Simulation summary

With r²SCAN+rVV10, we obtain for tetragonal ordered CdTe0.2S0.8 (space group I-4) a calculated band gap of 1.36 eV. When CdTe0.2S0.8 (alloy, wurtzite, P63mc) is measured, the optical gap is 2.0 eV (film, direct allowed transition, optical transmission). With HSE06, we obtain for triclinic Ca2ZrTiSi2O10 (space group P-1) a calculated band gap of 5.02 eV. Calculations on elpasolite Rb2NaAlF6 (space group Fm-3m) with r2SCAN yield a calculated band gap of 8.15 eV. Calculations on trigonal Bi2SbTe3 (space group P-3m1) with r²SCAN+rVV10 yield a calculated band gap of 0.00 eV. Calculations on rock salt lead polonide with HSE06 (remark: without spin-orbit coupling) yield a calculated band gap of 0.65 eV. With r2SCAN, we obtain for rhombohedral MgCr3VS8 (space group R3m) a calculated band gap of 0.68 eV. Calculations on stannite Cu2HgGeTe4 (space group I-42m) with HSE06 yield a calculated band gap of 0.37 eV. Calculations on tetragonal Sc2WO6 (space group P42/mnm) with G0W0 with spin-orbit coupling yield a calculated band gap of 4.10 eV. With HSE06, we obtain for cubic SiAs4Te8 (space group F-43m) a calculated band gap of 0.67 eV. Calculations on monoclinic SrMo2TeO9 (space group P21) with HSE06 yield a calculated band gap of 4.04 eV. Calculations on orthorhombic Mg2SnGeN4 (space group Pmn21) with HSE06 yield a calculated band gap of 2.73 eV. With HSE06, we obtain for monoclinic Mg2Si5N8 (space group Cc) a calculated band gap of 4.69 eV.